Computed values

formula; space group; method; λ_dip (reflectance) [nm]; minimum reflectance of the dip [%]
Au6Ca2Si; Fm-3m, #225; DFT (r2SCAN); 540; 65
ZnZr4C3; P63/mmc, #194; DFT (r2SCAN); 600; 35
TiCu4Zn3; P4/mmm; DFT (r2SCAN); 610; 50
OsZrNa2O6; Fm-3m, #225; DFT (r2SCAN); 680; 4
InZnSc; P63mc, #186; DFT (r2SCAN); 440; 43
AlLa2Ge2; C2/m, #12; DFT (r2SCAN); 400; 46
Zn5PdY6; Immm, #71; DFT (r2SCAN); 400; 42
AuCuZrMg; F-43m, #216; DFT (r2SCAN); 620; 45
NiIn3; Cmcm; DFT (r2SCAN); 480; 65
In9Sr3Ge2; Immm, #71; DFT (r2SCAN); 610; 62
RhMgSm4; F-43m, #216; DFT (r2SCAN); 660; 55
Sr4Ge5Si2; P2/m; DFT (r2SCAN); 400; 42
La2Pt2GeAs; P-6m2; DFT (r2SCAN); 530; 31
Ta6NbW; Cmmm; DFT (r2SCAN); 560; 42
tricopper silicide; Pmmn, #59; DFT (r2SCAN); 600; 36
SmNiAs; P-6m2; DFT (r2SCAN); 480; 26
Au4Zn3In; Pmma; DFT (r2SCAN); 600; 75
ZnCa2Sb; Amm2, #38; r2SCAN+rVV10; 430; 33
MoZr2; C2/m, #12; DFT (r2SCAN); 610; 52
InSb2Se; R3m; r2SCAN+rVV10; 410; 48
Y2RuAg2; I4/mmm; DFT (r2SCAN); 390; 39
AgSe2; Pa-3, #205; DFT (r2SCAN); 670; 10
Y3AsS2; Immm; DFT (r2SCAN); 550; 6
Ba3Sc2Bi4; C2/m; r2SCAN+rVV10; 480; 33
Sr3Cd8Ge4; I4/mmm; DFT (r2SCAN); 390; 53
IrAg3Br8; R-3m, #166; r2SCAN+rVV10; 620; 10
CaSc2; P4/nmm; DFT (r2SCAN); 400; 34
ScCu2As2; P-3m1; DFT (r2SCAN); 520; 31
SnCdLu; I4/mmm, #139; DFT (r2SCAN); 670; 47
La4Ni4Bi3Sb5; P-4m2; r2SCAN+rVV10; 420; 38
Pd2BaAs2; P4/nmm, #129; DFT (r2SCAN); 460; 22
Mg2LaP2; P-3m1, #164; DFT (r2SCAN); 750; 15